DFT results

Task: estimate the WC result for the (0 0 1) intermetallic Ru3Rh2CoAl6 surface (space group Immm, orthorhombic) (t_film = 6.3 Å) (remark: doubtful: it includes the strain energy of another functional's geometry).
Answer: surface energy 2.56 J/m2

Task: estimate the GGA-PBEsol result for TiHfAsP (space group P-3m1, trigonal) (remark: without LO-TO splitting).
Answer: highest optical phonon frequency at Γ 410 cm^-1

Q: What does HSE06 hybrid DFT give for the tin platinum selenide Sn2PtSe6 (space group R-3, rhombohedral)?
A: The computed band gap is 1.38 eV.

Q: What does DFT-LDA give for a neutral Se vacancy in CsHSe (space group R3m) (36-atom cell, from the pure elements) (remark: doubtful: it includes the strain energy of another functional's geometry)?
A: The formation energy is 2.30 eV.

Task: estimate the r2SCAN meta-GGA result for intermetallic RuCoNiAl3 (space group P3m1, trigonal).
Answer: lattice constant a 4.088 Å and unit-cell parameter c 5.017 Å

Task: estimate the HSE06+D3(BJ) result for a nanosheet of Te2As2S (space group P-1, triclinic) (1 monolayer).
Answer: E_vac − E_VBM 5.45 eV

Q: What does GGA-PBEsol give for the neutral Va_Ir defect (site 1 of 2) in intermetallic Y5Ir4Pd (space group P4/mmm, tetragonal) (40 atoms per supercell, pure elements as reference)?
A: The formation energy is 1.23 eV.

Task: estimate the HISS result for the (10-10) InTi2N MAX phase surface (t_film = 5.3 Å).
Answer: computed band gap 0.00 eV
As measured, bulk InTi2N (Cr2AlC type, P63/mmc) has a band gap of 0 eV (a metal, no gap).

Q: What does GGA-PBEsol give for the (0 1 0) Al3BNP3 surface (space group Cm, monoclinic) (t_film = 8.7 Å)?
A: The E_vac − E_VBM is 5.21 eV.

Q: What does HSEsol give for Na2LaSbTe4 (space group P2/m) (remark: doubtful)?
A: The electron effective mass is 0.22 mₑ.

Q: What does DFT-LDA give for the La_Ti defect in B1 titanium monocarbide (substitution level 1/16) (remark: doubtful: it includes the strain energy of another functional's geometry)?
A: The substitutional energy is 6.98 eV.

Q: What does r²SCAN+SOC give for intermetallic Zr2V3Ir (space group R-3m, rhombohedral)?
A: The computed band gap is 0.00 eV.

Task: estimate the DFT-LDA result for the (100) surface of YVGe (space group P4/nmm) (9.6 Å film).
Answer: mean density of states in a window of roughly ±0.2 eV centred on EF 1.165 states/eV per atom and max. atomic spin moment ms 0.000 μB

Task: estimate the r2SCAN meta-GGA result for a (001) film of GeO2 (about 10 Å thick, with Te for the outermost O).
Answer: E_vac − E_VBM 5.71 eV

Task: estimate the r²SCAN+SOC result for the neutral Pt_In defect in intermetallic Pt9In2Bi (space group P4/mmm, tetragonal) (24 atoms/cell).
Answer: mean density of states in a window of roughly ±0.4 eV centred on EF 0.721 states/eV per atom

Task: estimate the r²SCAN+SOC result for the Y_Ca defect in intermetallic CaAg2 (space group Imma, orthorhombic) (substitution level 1/8).
Answer: mean density of states in a window of roughly ±0.4 eV centred on EF 0.435 states/eV per atom

Q: What does HSE06 hybrid DFT give for the (010) surface of TiRu6Si5 (space group Cmmm) (6.2 Å film)?
A: The computed band gap is 0.00 eV.

Task: estimate the r²SCAN+rVV10 result for a neutral Sc interstitial in YScO3 (space group R-3) (40-atom cell, from the pure elements) (remark: doubtful: it includes the strain energy of another functional's geometry).
Answer: formation energy 2.29 eV

Task: estimate the GGA-PBEsol result for the (1 0 0) intermetallic Ag3Sn surface (space group Imm2, orthorhombic) (t_film = 6.3 Å).
Answer: mean density of states in a window of roughly ±0.2 eV centred on EF 0.313 states/eV per atom

Task: estimate the GGA-PBEsol result for the neutral Zr_i defect in intermetallic ZrGaAl (space group Pnma, orthorhombic) (24 atoms per supercell, pure elements as reference).
Answer: formation energy 6.06 eV

Q: What does GGA-PBEsol give for SrGeOSe2 (space group P2_12_12_1, orthorhombic)?
A: The K0 is 22 GPa.

Q: What does MACE-MPA-0 (machine-learned potential) give for the (110) surface of Ca4ZnAl (space group P4/mmm) (7.8 Å film)?
A: The surface energy is 0.56 J/m2.

Q: What does r2SCAN meta-GGA give for a (0001) thin film of intermetallic RhPd (thickness ≈ 9 Å, indexed as {0001} in the underlying hexagonal cell, Au substituted for the outermost Pd)?
A: The E_vac − EF is 5.14 eV.

Q: What does DFT-LDA give for a (10-10) slab of barium palladium oxide BaPdO3 (space group P6_3mc, hexagonal) (t_film = 9.8 Å) (remark: doubtful: it includes the strain energy of another functional's geometry)?
A: The surface energy is 0.74 J/m2.

Task: estimate the GGA-PBEsol result for the Na_Pt defect in intermetallic PtIn2 (space group Fm-3m, cubic) (substitution level 1/8).
Answer: mean density of states in a window of roughly ±0.4 eV centred on EF 0.403 states/eV per atom

Task: estimate the MS0 result for the neutral Va_V defect in VSiSb (space group P4/nmm, tetragonal) (24 atoms per supercell, pure elements as reference) (remark: doubtful: it includes the strain energy of another functional's geometry).
Answer: formation energy 2.47 eV

Q: What does HISS give for a (100) thin film of titanium ruthenium silicide Ti2RuSi2 (~9 Å thick, indexed on the ordered crystal's axes, outermost Ti replaced by V)?
A: The mean density of states in a window of roughly ±0.2 eV centred on EF is 0.496 states/eV per atom.

Q: What does r2SCAN meta-GGA give for the (11-20) surface of HfNb2VN4 (space group P3m1) (7.4 Å film) (remark: doubtful)?
A: The mean density of states in a window of roughly ±0.2 eV centred on EF is 0.337 states/eV per atom and the spin polarisation in the vicinity of the Fermi level is 14.21 %.

Task: estimate the r2SCAN meta-GGA result for Fe substituting for Pd in Ti2Pd2Ni2InAl (space group P-4m2) (1 in 8).
Answer: mean density of states in a window of roughly ±0.4 eV centred on EF 0.720 states/eV per atom

Q: What does r2SCAN meta-GGA give for Au substituting for Pt in Hf2PtNiSi2 (space group R3m) (1 in 4)?
A: The computed largest Eg near the Fermi energy is 0.874 eV and the computed HOMO-LUMO gap is 0.000 eV.

Q: What does GGA-PBEsol give for a (11-20) slab of rubidium potassium arsenide RbK5As2 (space group P3m1, trigonal) (t_film = 8.7 Å)?
A: The surface energy is 0.25 J/m2.

Task: estimate the DFT-LDA result for the B_Ge defect (site 2 of 3) in tin germanide Sn2Ge3 (space group C2/m, monoclinic) (substitution level 1/18) (remark: doubtful: it includes the strain energy of another functional's geometry).
Answer: substitutional energy 1.47 eV